{"formula": "Ag3Ni2O6", "sg": "C2/m, monoclinic", "xc": "r²SCAN", "magnetic moment [Bohr magnetons per atom]": 0.09}
{"formula": "Mn2SiO6", "sg": "Pbcn", "xc": "r2SCAN+U", "magnetic moment [Bohr magnetons per atom]": 0.00}
{"formula": "LaV3O6", "sg": "P42/n", "xc": "r2SCAN+U", "magnetic moment [Bohr magnetons per atom]": 0.60}
{"formula": "Ga3S4", "sg": "C2/m, monoclinic", "xc": "r2SCAN+rVV10", "magnetic moment [Bohr magnetons per atom]": 0.00}
{"formula": "Sn7Ge3", "sg": "C2", "xc": "r²SCAN", "magnetic moment [Bohr magnetons per atom]": 0.00}
{"formula": "AlN", "sg": "Pm-3n", "xc": "r²SCAN", "magnetic moment [Bohr magnetons per atom]": 0.00}
{"formula": "cesium platinide (Cs2Pt)", "sg": "P-3m1, trigonal", "xc": "r²SCAN", "magnetic moment [Bohr magnetons per atom]": 0.00}
{"formula": "Y4MnN5", "sg": "Immm, orthorhombic", "xc": "r²SCAN", "magnetic moment [Bohr magnetons per atom]": 0.00}
{"formula": "Ir6Ge", "sg": "P63/mmc, hexagonal", "xc": "r²SCAN", "magnetic moment [Bohr magnetons per atom]": 0.00}
{"formula": "Sr8Ru4WTeO24", "sg": "P2/m, monoclinic", "xc": "r²SCAN", "magnetic moment [Bohr magnetons per atom]": 0.00}
{"formula": "Be2(BO3)(NO3)", "sg": "P21", "xc": "r²SCAN", "magnetic moment [Bohr magnetons per atom]": 0.00}
{"formula": "GaNbO2", "sg": "Pm, monoclinic", "xc": "r²SCAN", "magnetic moment [Bohr magnetons per atom]": 0.00}
{"formula": "Cs8CrAs14O4", "sg": "C2, monoclinic", "xc": "r2SCAN+rVV10", "magnetic moment [Bohr magnetons per atom]": 0.00}
{"formula": "TcAl2", "sg": "I4/mmm", "xc": "r²SCAN", "magnetic moment [Bohr magnetons per atom]": 0.27}
{"formula": "Cs2Ag2ZnAs2", "sg": "C2/m, monoclinic", "xc": "r2SCAN+rVV10", "magnetic moment [Bohr magnetons per atom]": 0.00}
{"formula": "WTe2", "sg": "Pnnm", "xc": "r2SCAN+rVV10", "magnetic moment [Bohr magnetons per atom]": 0.00}
{"formula": "La2CuIn3", "sg": "P6/mmm, hexagonal", "xc": "r²SCAN", "magnetic moment [Bohr magnetons per atom]": 0.00}
{"formula": "Zn3Ni2Al3S8", "sg": "P-4, tetragonal", "xc": "r²SCAN", "remark": "the magnetic order is undecided", "magnetic moment [Bohr magnetons per atom]": 0.06}
{"formula": "germanium disulfide (GeS2)", "sg": "I-42d, tetragonal", "xc": "r2SCAN+rVV10", "magnetic moment [Bohr magnetons per atom]": 0.00}
{"formula": "bismuth selenide (Bi2Se3)", "sg": "P21/c, monoclinic", "xc": "r2SCAN+D4", "magnetic moment [Bohr magnetons per atom]": 0.00}
{"formula": "CuHfO3", "sg": "P-1", "xc": "r²SCAN", "magnetic moment [Bohr magnetons per atom]": 0.00}
{"formula": "NaSrSb", "sg": "P-62m, hexagonal", "xc": "r2SCAN+rVV10", "magnetic moment [Bohr magnetons per atom]": 0.00}
{"formula": "Cu5Se3", "sg": "P42/mnm", "xc": "HSE06+D3", "magnetic moment [Bohr magnetons per atom]": 0.11}
{"formula": "NiSi9", "sg": "R-3m, rhombohedral", "xc": "r²SCAN", "magnetic moment [Bohr magnetons per atom]": 0.00}
{"formula": "Cd2Au2S3", "sg": "F222, orthorhombic", "xc": "r²SCAN", "magnetic moment [Bohr magnetons per atom]": 0.00}
{"formula": "CuMgAlTe3", "sg": "P3m1, trigonal", "xc": "r2SCAN+rVV10", "magnetic moment [Bohr magnetons per atom]": 0.00}
{"formula": "Ba3Mn4Hg2As4", "sg": "P-3m1, trigonal", "xc": "r²SCAN", "magnetic moment [Bohr magnetons per atom]": 0.00}
{"formula": "PtAu2CrO6", "sg": "Imma, orthorhombic", "xc": "r2SCAN+U", "remark": "the magnetic order is undecided", "magnetic moment [Bohr magnetons per atom]": 0.24}
{"formula": "LaCuO3", "sg": "Pm-3m, cubic", "xc": "r²SCAN", "magnetic moment [Bohr magnetons per atom]": 0.00}
{"formula": "TaNF2", "sg": "P4/nmm", "xc": "r2SCAN+rVV10", "magnetic moment [Bohr magnetons per atom]": 0.00}
{"formula": "ordered AgGa0.5Al0.5O2", "sg": "C2/c, monoclinic", "xc": "r²SCAN", "magnetic moment [Bohr magnetons per atom]": 0.00}
{"formula": "MgNiO2", "sg": "Fd-3m", "xc": "r2SCAN+U", "magnetic moment [Bohr magnetons per atom]": 0.50}